First-principles data

Crystal	Space group	Case	Method	Result
orthorhombic Mg3ZnO4	Cmmm	at p = 6 GPa	MS-B86bl	calculated energy band gap 3.77 eV
tetragonal RePd8	I4/mmm	-	r2SCAN meta-GGA	calculated energy band gap 0.00 eV
TiPtAu	P4/nmm	-	HSE12s	calculated energy band gap 0.00 eV
pyrite-type platinum diantimonide	-	(001) in-plane biaxial strain of -2.25%	SevenNet-0 (machine-learned potential)	strain energy 8.322 meV atom⁻¹; ⟨σ_∥⟩ (tension positive) -2.481 GPa
hexagonal Rb2AgCuTe2	P-6m2	-	PET-MAD-S 1.6+D3(BJ) (machine-learned potential)	volume per atom 31.9 Å³/atom
cubic ZrMnCoGe	F-43m	(001) in-plane biaxial strain of +1.5%	HSE06 hybrid DFT	lowest optical-branch frequency at the BZ center (negative for an imaginary mode) 187.0 1/cm
Pd3TeS3Se2	Cm	on the lattice of Pt3TeS3Se2	r2SCAN+D3(BJ)	calculated energy band gap 0.00 eV
rhombohedral BTe	R-3m	-	HSE06+D3(BJ)	calculated energy band gap 2.09 eV